First-principles data

ωB97X-D3(BJ) gives the gas-phase protolysis WO2Cl2 + CH3OH → WO2(CH3O)Cl + HCl an entropy of activation at 298 K and 1 bar (singlet pathway, from separated reactants) of -160.0 J/(mol K) and a zero-point energy of the singlet transition state relative to the separated reactants of -8.9 kJ mol⁻¹.